Calculated properties

* monoclinic La₂AgAuSi₂ (C2/m, no. 12): MS1 (remark: doubtful: it includes the strain energy of another functional's geometry) energy of mixing from LaAuSi and LaAgSi in the P63/mmc structure 3.892 meV/atom
* orthorhombic La₄AgAu₃Si₄ (Imm2, no. 44): DFT-r2SCAN (remark: doubtful: the cell and its end members may not have kept one structure) energy of mixing from LaAuSi and LaAgSi in the P63/mmc structure 2.820 meV/atom